orthorhombic Y2CuInSe4 (Cmcm, no. 63) by r2SCAN+rVV10 -> effective mass of electrons 0.60 m_e
Sc2PtGe2 (C2/m) by r2SCAN meta-GGA -> magnetic moment 0.05 μB/atom
tetragonal ZrMoSi (I4/mmm, no. 139) by r2SCAN meta-GGA -> intensity reflection coefficient at 450 nm 52 %, intensity reflection coefficient at 550 nm 59 %, intensity reflection coefficient at 633 nm 59 %, intensity reflection coefficient at 650 nm 60 %
trigonal Lu2CAt2 (P-3m1, no. 164) by r2SCAN+rVV10 -> ΔH_f -0.96 eV atom⁻¹